Computed values

Task: estimate the r2SCAN+rVV10 result for RuO4 adsorbed on hydroxylated hexagonal La2O3(0001), with 10.0 OH per nm² (1.20 nm² cell) (remark: an electron probably moves on adsorption; its electronic state is in doubt; the slab has a lower form; the surface has many forms, and lower ones may exist).
Answer: nearest-neighbor distance from the molecule's Ru to surface O 2.30 Å, nearest-neighbor distance from the molecule's O to surface La 2.94 Å, nearest-neighbor distance from the molecule's O to surface H 2.04 Å and net Bader charge on the adsorbed molecule -0.32 e